First-principles data

TS1, in water, for the OH⁻ anion, accompanied by N(CH3)4⁺, cleaving the Si-O bond of Si(OH)F2-OSi(OH)3 (SiO2 cluster model), 3 further explicit waters, etchant at 1 mol/L, its parts already together, associative path; at this point: Si-O forms / B3LYP-D4/C-PCM / Si-O distance (bond to the leaving group): 1.616 Å / magnitude of the imaginary frequency: 136 cm-1 / Si-O distance (forming bond): 2.167 Å / angle between the forming bond and the bond to the leaving group: 86 degrees
gas-phase proton-transfer reaction SiI(OCH3)3 + HI → SiI2(OCH3)2 + CH3OH / ωB97X-D3(BJ) / Si-O distance (reacting bond in the first reactant): 1.62 Å / Si-O Mayer bond order (reacting bond in the first reactant): 1.26 / Hirshfeld charge on the Si in the first reactant: 0.48 e / H-I distance (reacting bond in the second reactant): 1.61 Å / H-I Mayer bond order (reacting bond in the second reactant): 0.99
the second transition state in the aqueous cleavage of the Si-O bond of SiH3-OH by OH⁻, 3 further explicit waters, etchant at 1 mol/L, associative path; at this point: Si-O breaks / B3LYP-D4/C-PCM / Si-O distance (bond to the leaving group): 2.710 Å / magnitude of the imaginary frequency: 66 cm-1
fourth transition state in the aqueous cleavage of the Si-O bond of SiF3-OAl(OH)3⁻ (a cluster model of a silicate of Al) by HF with H3O⁺, 3 further explicit waters, etchant at 1 mol/L, its parts already together, associative path; at this point: H transfer / B3LYP-D4/C-PCM / Si-O distance (bond to the leaving group): 1.816 Å / magnitude of the imaginary frequency: 290 cm-1
first transition state in water of acid Si-O bond hydrolysis in Si(OSiH3)(OH)2-OSiH3, cluster model of SiO2, with H3O⁺, no further explicit waters, etchant at 1 mol/L, associative path; at this point: Si-O forms / B3LYP-D4/C-PCM / Si-O distance (bond to the leaving group): 1.770 Å / magnitude of the imaginary frequency: 121 cm-1 / Si-O distance (forming bond): 2.696 Å / angle between the forming bond and the bond to the leaving group: 169 degrees
first transition state in the aqueous cleavage of the Si-O bond of Si(NH2)2(OH)-OSiH3 (a cluster model of silicon oxynitride) by H3PO4 with H3O⁺, 3 further explicit waters, etchant at 1 mol/L, its parts already together, associative path; at this point: Si-O forms and H transfer / B3LYP-D4/C-PCM / Si-O distance (bond to the leaving group): 1.610 Å / magnitude of the imaginary frequency: 48 cm-1 / Si-O distance (forming bond): 2.909 Å / angle between the forming bond and the bond to the leaving group: 82 degrees
second transition state in the aqueous cleavage of the Si-O bond of Si(OH)3-OH by H3PO4, 6 further explicit waters, etchant at 1 mol/L, associative path; at this point: H transfer / B3LYP-D4/C-PCM / Si-O distance (bond to the leaving group): 1.831 Å / magnitude of the imaginary frequency: 520 cm-1
the first intermediate in the aqueous cleavage of the Si-O bond of Si(NH2)(OH)2-OSiH3 (a cluster model of silicon oxynitride) by HF with HCl, 3 further explicit waters, etchant at 1 mol/L, its parts already together, associative path; at this point: adduct / B3LYP-D4/C-PCM / Si-O distance (bond to the leaving group): 1.654 Å / Si-F distance (new bond): 1.709 Å / angle between the new bond and the bond to the leaving group: 93 degrees
third transition state in the aqueous cleavage of the Si-O bond of Si(OH)3-OAs(OH)2 (a cluster model of arsenic-doped oxide) by HF with HCl, 3 further explicit waters, etchant at 1 mol/L, its parts already together, associative path; at this point: H transfer / B3LYP-D4/C-PCM / Si-O distance (bond to the leaving group): 1.872 Å / magnitude of the imaginary frequency: 295 cm-1
aqueous Si(CF3)(OH)2-OSiH3, before any attack on the bond shown by the dash / B3LYP-D4/C-PCM / Si-O distance (bond to the leaving group): 1.600 Å
the intermediate in the aqueous cleavage of the Si-O bond of Si(CH3)(OH)2-OH (a cluster model of a low-k organosilicate) by water (helped by H3PO4), 3 further explicit waters, etchant at 1 mol/L, associative path; at this point: adduct / B3LYP-D4/C-PCM / Si-O distance (bond to the leaving group): 1.956 Å
second transition state in the aqueous cleavage of the Si-O bond of Si(OH)3-OB(OH)2 (a cluster model of borosilicate glass) by HO2⁻ (keeping its O-O bond), 3 further explicit waters, etchant at 1 mol/L, associative path; at this point: Si-O breaks and H transfer / B3LYP-D4/C-PCM / Si-O distance (bond to the leaving group): 2.498 Å / magnitude of the imaginary frequency: 55 cm-1